According to r²SCAN+rVV10, an In atom (in C4H10In; bonded to 2 C, and to 2 O of the surface) of the adsorbed product of the step O-H* + InEt3 → O-InEt2* + C2H6 on hydroxylated wurtzite ZnO(0001) surface with 5.6 OH per nm² in bridge sites (coverage = 0.92/nm2) (remark: the slab has an unscreened polarization field; the product may have lower forms) has a shortest bond length In-C of 2.18 Å, a longest bond length In-C of 2.19 Å, a shortest bond length In-O (to the surface) of 2.12 Å, a longest bond length In-O (to the surface) of 2.18 Å and a height above the adsorbate-free surface's top heavy atom of 1.6 Å.

At the DD-RSH-CAM level, niobium incorporated on the germanium sublattice in orthorhombic GeSe shows a zero phonon line (electron capture at charge +1) of 0.85 eV, a relaxation energy (electron capture at charge +1) of 0.56 eV, a mean phonon energy (electron capture at charge +1) of 10 meV, a lower bound on the Huang Rhys factor (electron capture at charge +1) of 54.1 and a classical barrier to nonradiative capture (electron capture at charge +1) of 0.04 eV.

At the r2SCAN level, an O atom (bonded to 2 In and 2 Zn; 3.69 Å from the defect) at interstitial H (charge -1; as a hydroxyl; nearest metals Zn at 2.1 Å, Zn at 2.3 Å, Zn at 2.4 Å, In at 2.5 Å and In at 2.7 Å) in amorphous InGaZnO_x (In/Ga/Zn molar ratio 2/1/3) (remark: such values missed their lab check; a learned potential made the glass; the structure isn't a minimum in HSE06; metals trap two of the electrons, and in HSE06 such forms are almost never as stable as charge +1; includes a lasting rearrangement of the glass) shows a quadrupole coupling C_Q of ¹⁷O of 3.62 MHz and a field-gradient asymmetry η of 0.89.

At the r²SCAN+rVV10 level, Cl2 adsorbed on fluorinated bixbyite Y2O3(111), with 3.1 bridging F per nm² (coverage 0.52 per nm², intact) (remark: partly dissociated, with a bond stretched by over 18%; at best metastable, as a reacted form is lower in r2SCAN+rVV10) shows a net Bader charge on the adsorbate of -0.49 e and a vacuum level shift on adsorption of 0.42 eV.

At the r2SCAN level, nitrogen incorporated on the oxygen sublattice in rhombohedral AlLaO3 in R-3c, No. 167 (μ_tot(q = 0) = 1 μB, μ_tot(q = -1) = 0 μB) (remark: this method missed its lab check) shows a transition level above valence band (0/-1) of 1.26 eV and a transition level below conduction band (0/-1) of 3.13 eV.

According to r²SCAN+rVV10, the reaction Zn(C2H5)2(g) + H* → ZnC2H5* + C2H6(g) (exchange with a surface group; the molecule's C atom bonds to the surface group's H atom, and the rest of the molecule stays on the surface) at a surface N adatom on GaN(0001)-2×2, N adatom structure, H-covered (1.05 nm² simulation cell) has a zero-point correction to the activation barrier (from the adsorbed state) of -0.12 eV, a zero-point correction to the transition-state energy (relative to the separated reactants) of -0.12 eV, a zero-point correction to the adsorption energy before reaction of 0.00 eV and a zero-point correction to the reaction energy (from the separated reactants to the separated products) of 0.02 eV.

According to PBEsol on r²SCAN geometries, yttrium incorporated on the molybdenum sublattice in CMo in P-6m2, No. 187 (rich limits from the elemental reference phases or the onset of spontaneous vacancy formation, neglecting secondary compound phases) (remark: not checked against measurements) has a solution energy (Mo-rich, Y from bulk Y) of 3.52 eV and a solution energy (C-rich, Y from bulk Y) of 3.07 eV.

At the DD-PBE0 on r²SCAN geometries level, an extra Ni atom in amorphous TiSi2O6 (charge 0, mean over cells) (remark: not checked against measurements; a learned potential made the glass; an electronic state is unsure) shows a barrier to migrate 10 Å from its lowest site of 1.21 eV.